Simulation summary

[PBEsol ΔSCF on r2SCAN+rVV10 geometries] a-HfO2 functionalized with OH at 6.7 groups/nm², C atom (bonded to H and 2 C; one of 5 alike) of intact adsorbed PhSH, adsorbed at a surface density of 0.84 × 10¹⁴ per cm² (remark: not checked against measurements; one small patch, and a learned potential made the glass): core-level C 1s binding-energy shift (relative to C bonded to H and 2 C in gaseous PhSH, a mean over 5 such atoms) = -0.75 eV
[PBEsol ΔSCF on r2SCAN+rVV10 geometries] hydroxylated β-Ga2O3(010), with 5.8 terminal OH and 5.8 bridging OH per nm², O atom (in C2H5O; bonded to C, and to Ga of the surface; accepting an H bond from O) of the adsorbed product of the step OH* + EtOH → OEt* + H2O, coverage 0.73 per nm² (remark: its lab check passed, but had no case like this; the product may have lower forms): O 1s core-level binding energy (CLBE, from the surface's pre-adsorption vacuum level, aligned to one measured peak) = 536.15 eV, E_B(O 1s) − E_B(substrate O 1s) = 0.38 eV
[HSE06] Si vacancy defect near the (001) Si/HfO2 interface, 3.0 Å into the Si from interface 2, the lower (001) face of Si against HfO2, at a site bonded to 4 Si (remark: one site in one model): net spin polarization N↑ − N↓ in charge state -1 = 1 μB, R_min(Si-Si) across the vacancy (charge -1) = 2.58 Å, largest Hirshfeld atomic magnetic moment, on Si, in charge state -1 = 0.56 μB
[r2SCAN molecular dynamics] structurally rearranged amorphous Si3N4 surface bearing NH2 and NH groups, one impact of a neutral 50 eV Ar atom, normal incidence, impact parameter 1.32 Å to N (3.1 Å below the top) and 1.86 Å to another N (2.8 Å below the top), slab at 0 K, depths below the host's highest atom, negative above it (remark: one trajectory, not a mean; a learned potential made the glass): projectile kinetic energy at 25.9 fs = 13.24 eV, projectile kinetic energy at 32.7 fs = 3.44 eV, projectile kinetic energy at 60.8 fs = 4.42 eV, projectile kinetic energy at 107.5 fs = 1.60 eV, projectile kinetic energy at 176.9 fs = 1.55 eV, projectile kinetic energy at 219.8 fs = 1.73 eV
[optB86b-vdW on r2SCAN geometries] Al3Ni2 in P-3m1, vanadium-on-nickel substitution (remark: not checked against measurements): heat of solution of vanadium (references: bulk V and bulk Ni) = 2.91 eV
[HSE06 ΔSCF on r2SCAN+rVV10 geometries] bare a-Al2O3, N atom (in C4H12NSi; bonded to 2 C and Si, and to Al of the surface) of reacted SiMe3(NMe2) (split into C4H12NSi (on Al and O) and CH3 (on Al)), adsorbed at a surface density of 0.90 × 10¹⁴ per cm² (remark: not checked against measurements; one small patch, and a learned potential made the glass; other products may be lower): N 1s core-electron binding energy (CEBE) relative to that of N with 2 C and one Si as bonded neighbours in the free Me3SiNMe2 molecule = 1.48 eV
[DD-RSH-CAM] B-niobium pentoxide, lead-on-niobium substitution (Pb_Nb) (remark: spin-orbit coupling matters here, and is left out; this method missed its lab check): (-/3-) CTL above the VBM = 3.79 eV, (-/3-) CTL below the CBM = 1.02 eV
[HSE06] low-density amorphous InGaZnO4 (5.24 g/cm³) with an O vacancy, first shell of O site = 1 In + 1 Ga + 1 Zn, mean, n = 9 sites (remark: a learned potential made the glass; not checked against measurements): E_m,min for one vacancy hop, q = +2 = 0.74 eV
[TASK on r2SCAN geometries] InGaZnO4 (R3m) with Ge on 4% of the Zn sites (4.9×10²⁰ cm⁻³), crystal with Ga and Zn in separate layers, periodic array of neutral dopants, at the undoped r2SCAN lattice, no spin-orbit coupling (remark: not checked against measurements): band velocity at E_F normalised to the undoped value after correction for band folding by the dopant array = 1.07, band-unfolding weight on the Fermi surface = 95 %, fraction of the band's weight on germanium at the Fermi surface = 1.1 %, wavefunction weight of the undoped band on the replaced atom at k_F = 0.3 %
[r2SCAN on HSE06 geometries] disilicon dinitride oxide in Cmc21, manganese-on-silicon substitution (Mn_Si), charge 0, spin 3/2, about C1 symmetry, nucleus: Si with 1 O at 1.62 Å and 3 N at 1.70 to 1.73 Å, 3.02 Å from the atom with the most spin (remark: the isotropic part lacks core polarization): ²⁹Si Fermi contact term = -7.47 MHz, anisotropic ²⁹Si hyperfine constant b (A∥ = a + 2b) = -0.76 MHz
[harmonic transition-state theory on r2SCAN+rVV10//rev-vdW-DF2] reaction Rh(cod)(Cp)* → Rh(cod)* + (Cp)* on Rh(211) precovered with 7.9 NH per nm², 1.78 nm² cell, cod: 1,5-cyclooctadiene (remark: the same calculation in rev-vdW-DF2 missed its lab check on clean surfaces' barriers; the slab's lower magnetic state isn't used; may be too fast, as any rise to the separated fragments isn't counted): log10(k_1/s⁻¹), forward step, T = 200 °C = -8.2, log10(k_1/s⁻¹), forward step, T = 300 °C = -4.7, log10(k_1/s⁻¹), forward step, T = 400 °C = -2.2, decadic logarithm of the reactive sticking coefficient at 300 °C in the absence of blocking by the layer = -11.8
[BEEF-vdW on rev-vdW-DF2 geometries] bare RuAl(110), ordered monolayer of the alkyne C6H10 (R-C≡CH → RCC* + ½ H2, R = butyl), 5.32 molecules per nm², 2 per cell (remark: this kind of calculation missed its lab check; r2SCAN+rVV10's magnetism here may be an artefact; such changes were mostly too negative): WF shift vs. uncoated substrate = -1.19 eV